Computed values

formula & symmetry & theory & remark & mixing enthalpy with respect to R3m Pb2ZrHfO6 and R3m Ca2ZrHfO6 [meV atom⁻¹] \\
\hline
rhombohedral CaHfO6PbZr & R3m, #160 & r2SCAN & doubtful: the cell and its end members may not have kept one structure & 3.635 \\